First-principles data

Nb2Mo2CN2 (space group Imm2) was studied in SevenNet-0 (machine-learned potential) (remark: without LO-TO splitting), where its highest Γ-point phonon frequency equals 558 cm-1. Pd8 Ru1 (space group I4/mmm) was studied in PET-OMat-S (machine-learned potential) (remark: without LO-TO splitting), where its highest Γ-point phonon frequency equals 191 cm-1. Cu1 In2 S4 Ti1 (space group Amm2) was studied in MACE-MPA-0 (machine-learned potential) (remark: without LO-TO splitting), where its highest Γ-point phonon frequency equals 389 cm-1. Within MACE-MPA-0 (machine-learned potential), Au2 Ga1 Sn2 (space group Cmc2_1) (remark: without LO-TO splitting) is found to have a highest Γ-point phonon frequency of 175 cm-1. Within GGA-PBEsol, Al6 Cu1 Ni2 (space group Immm) (remark: without LO-TO splitting) is found to have a highest Γ-point phonon frequency of 335 cm-1. As2 La4 Te1 W1 (space group P2/m) was studied in GGA-PBEsol (remark: without LO-TO splitting), where its highest Γ-point phonon frequency equals 179 cm-1. Zr2Pd2InBi (space group I-42d) was studied in PET-OMAD-S (machine-learned potential) (remark: without LO-TO splitting), where its highest Γ-point phonon frequency equals 201 cm-1. Within PET-OMat-S (machine-learned potential), Au3 Mg4 (space group I4/mmm) (remark: without LO-TO splitting) is found to have a highest Γ-point phonon frequency of 275 cm-1. Within rVV10, Mo1 S2 Se4 V2 (space group P3m1) (remark: without LO-TO splitting) is found to have a highest Γ-point phonon frequency of 424 cm-1. Within MACE-MPA-0 (machine-learned potential), NbZnCd2In3 (space group C2/m) (remark: without LO-TO splitting) is found to have a highest Γ-point phonon frequency of 183 cm-1. Within GGA-PBEsol, Cu2 Hf1 P2 (space group P-3m1) (-1.5% biaxial strain in (0001), no Poisson relaxation) (remark: without LO-TO splitting) is found to have a highest Γ-point phonon frequency of 371 cm-1. Ag2 Au1 Ga6 Ni3 Pd3 (space group R3) was studied in PET-OMat-S (machine-learned potential) (remark: without LO-TO splitting), where its highest Γ-point phonon frequency equals 271 cm-1. Within MACE-MPA-0 (machine-learned potential), Cd4 S4 Sn1 Te1 (space group R3m) (remark: without LO-TO splitting) is found to have a highest Γ-point phonon frequency of 235 cm-1. Within PET-OMat-S (machine-learned potential), Ag1 Co1 Fe1 V1 (space group Pmmm) (remark: without LO-TO splitting) is found to have a highest Γ-point phonon frequency of 252 cm-1. Within GGA-PBEsol, Al3 Co2 Cu1 (space group I4/mmm) (remark: without LO-TO splitting) is found to have a highest Γ-point phonon frequency of 376 cm-1. Within GGA-PBEsol, Al4 Co1 Cu1 Rh2 (space group R-3m) (remark: without LO-TO splitting) is found to have a highest Γ-point phonon frequency of 339 cm-1. Within MACE-MPA-0 (machine-learned potential), Ca2 O5 Ti2 (space group Pmmm) (remark: without LO-TO splitting) is found to have a highest Γ-point phonon frequency of 652 cm-1. C12H4I4O2S4 (space group P-1) (at 8 GPa) was studied in r2SCAN+rVV10 (remark: without LO-TO splitting), where its highest Γ-point phonon frequency equals 3272 cm-1. Within PET-OMat-S (machine-learned potential), Fe2CoPtNi2 (space group P4mm) (remark: without LO-TO splitting) is found to have a highest Γ-point phonon frequency of 267 cm-1. Within SevenNet-l3i5+D3(BJ) (machine-learned potential), Bi1 Na1 O6 Sn2 (space group P4/mmm) (remark: without LO-TO splitting) is found to have a highest Γ-point phonon frequency of 765 cm-1. Within PET-OMat-S (machine-learned potential), Ni1 Sb1 Sn1 (space group R-3m) (remark: without LO-TO splitting) is found to have a highest Γ-point phonon frequency of 144 cm-1. Within PET-OMat-S (machine-learned potential), Ba1 Ga2 Te4 (space group Cccm) (remark: without LO-TO splitting) is found to have a highest Γ-point phonon frequency of 223 cm-1. Ag2 Au4 In3 (space group C2/m) was studied in PET-OMAD-S (machine-learned potential) (remark: without LO-TO splitting), where its highest Γ-point phonon frequency equals 166 cm-1. dibarium trisilicate (space group P2_1) was studied in r2SCAN+D3(BJ)-ATM (remark: without LO-TO splitting), where its highest Γ-point phonon frequency equals 1166 cm-1.